Computed values

Crystal & Symmetry & Functional & Result \\
\hline
hexagonal Cs$_{8}$AuTl$_{3}$In$_{5}$Ga$_{3}$ & P6$_{3}$, hexagonal & r²SCAN+rVV10 & E$_{f}$ -0.26 eV/atom \\
tetragonal Sr$_{2}$ReO$_{4}$ & P4/n, tetragonal & DFT-HSE06 & calculated energy band gap 2.05 eV \\
trigonal ScCoBi$_{7}$ & P3, trigonal & r²SCAN+rVV10 & calculated energy band gap 0.00 eV \\
tetragonal RuIr$_{2}$O$_{6}$ & P4$_{2}$/mnm, tetragonal & DFT-r2SCAN & elastic shear modulus 109 GPa; Young's modulus E 290 GPa \\